Computed values

Calculations on 6H-SiC (space group P63mc) (ion: Cu, by: interstitial, directions: 1) with a search for hops corrected in HSE06 (with a learned potential, which alone relaxed some or all structures) yield a lowest barrier to long-range interstitial Cu migration with the HSE06 hybrid functional of 1.63 eV.